Calculated properties

[HSE06 on r2SCAN+rVV10 geometries] SnS-type monolayer SnS, with -4% biaxial strain applied, after relaxing an initially polar structure (remark: not checked against measurements): computed band gap = 1.9 eV